compound	symmetry	system	functional	remark	result
zinc-blende GaP	F-43m	interstitial Zn, in the lowest form on its migration path	DFT (PBEsol)	not checked against measurements	elastic dipole P at charge +2, Fermi level at the valence band maximum, with P_ij = P δ_ij (positive for expansion of the host) 9.0 eV
zinc-blende ZnS	F-43m, cubic	Ti(Zn) defect, most stable geometry for each charge state	DFT (r2SCAN)	not checked against measurements	elastic dipole P at charge +2, Fermi level at the valence band maximum, with P_ij = P δ_ij (positive for expansion of the host) 6.6 eV
fcc Co	-	Ge(Co) defect	RPBE	this method missed its lab check	isotropic elastic dipole (positive for lattice expansion) 2.6 eV
sphalerite ZnSe	-	Al(Zn) defect, most stable geometry for each charge state	DD-r2SCAN	not checked against measurements	elastic dipole P at charge +1, Fermi level at the valence band maximum, with P_ij = P δ_ij (positive for expansion of the host) 1.5 eV
cubic BAs	F-43m, cubic	Sb(B) defect, most stable geometry for each charge state	DD-r2SCAN	not checked against measurements	elastic dipole P at charge +2, Fermi level at the valence band maximum, with P_ij = P δ_ij (positive for expansion of the host) 23.2 eV
sphalerite ZnTe	-	Ti(Zn) defect, most stable geometry for each charge state	DFT (r2SCAN)	not checked against measurements	one third of the trace of the isotropic elastic dipole tensor, Tr(P)/3, in the 0 charge state (positive if the defect expands the lattice) 3.3 eV
MgO	Fm-3m, cubic	magnesium-site vanadium, most stable geometry for each charge state	DFT (r2SCAN)	the supercell may bias an open shell's anisotropy; not checked against measurements	elastic dipole P at charge +1, Fermi level at the valence band maximum, with P_ij = P δ_ij (positive for expansion of the host) 0.5 eV
cubic GaAs	-	vanadium interstitial defect, in the lowest-energy configuration along its migration path	DFT (r2SCAN)	this method missed its lab check	elastic dipole P at charge +2, Fermi level at the valence band maximum, with P_ij = P δ_ij (positive for expansion of the host) 6.0 eV